## Li₂H₂SO₅ (P2₁)
PBE+D3(BJ) results
computed energy band gap: 5.90 eV

## Ga₂BAs₃(100) (Imm2), film 5.7 angstroms in thickness
DFT-PBE results
average nearest-neighbor distance ⟨dNN⟩: 2.219 Å
film thickness t from the outermost nuclear positions: 4.378 Å
minimum nearest-neighbour distance: 2.043 Å

## NiCu₂(110) (Fm3̄m), film 9.4 angstroms in thickness
DFT (LDA) results
surface energy γ: 1.71 J/m^2

## SnPbSi3CGe4 (Cm)
DFT-PBE results
mass density: 5.317 g/cm3
average nearest-neighbor distance ⟨dNN⟩: 2.306 Å
cell parameter a: 20.87 Å
lattice parameter b: 3.891 Å
length of lattice vector c: 5.677 Å
conventional-cell β: 105.0 degrees

## YSc₃AlN₅ (Cm), neutral N self-interstitial (Nᵢ), 30-atom host supercell, chemical potentials taken from the elemental phases
PET-OMat-S (machine-learned potential) results
defect formation enthalpy ΔHf: 1.76 eV

## WC-type niobium(III) nitride(112̄0) (P6̄m2), film 10.3 angstroms in thickness
r2SCAN+rVV10 results
remark: doubtful: it includes the strain energy of another functional's geometry
surface energy γ: 3.55 J/m^2

## GaAl₃N₄(010) (Cm), film 7.9 angstroms in thickness
AM05 results
IP: 5.61 eV

## Hf₂ZrC₃ (Immm)
DFT-PBEsol results
ΔHf: -0.98 eV atom⁻¹